Simulation summary

When V2ReMoS8 (Pmm2) is calculated with r2SCAN, the density of electronic states g(E) within roughly 0.4 eV on either side of the Fermi level is 0.286 states/eV per atom.
When the (100) surface of PbTi2O5 (Pmmn, orthorhombic) (9.3 Å thick) is calculated with WC (remark: doubtful: it includes the strain energy of another functional's geometry), the specific surface energy is 0.85 J/m2.
We ran HSE06 on the (10-10) surface of ordered PdIn0.5Ga0.5 (P63/mmc, hexagonal) (10.8 Å thick) and found that its density of electronic states g(E) within roughly 0.2 eV on either side of the Fermi level is 0.322 states/eV per atom.
When the (100) surface of ZrIrPtZn (I-4m2) (6.1 Å film) is calculated with r2SCAN, the average nearest-neighbor distance is 2.705 Å, the separation of the film's two opposite outermost atomic planes is 4.621 Å and the shortest nearest-neighbor distance is 2.660 Å.